wurtzite GaN, pair made of an iron dopant on a gallium site and a calcium dopant on a gallium site (Fe_{Ga}–Ca_{Ga}), charge 0, spin 2, about Cs symmetry, nucleus: Ga with 4 N at 1.94 to 1.98 Å, 3.17 Å from the atom with the most spin | HSE (remark: the isotropic part lacks core polarization) | principal ⁶⁹Ga hyperfine value (smallest in size): 7.92 MHz | principal ⁶⁹Ga hyperfine value (middle in size): 8.68 MHz | principal ⁶⁹Ga hyperfine value (largest in size): 11.9 MHz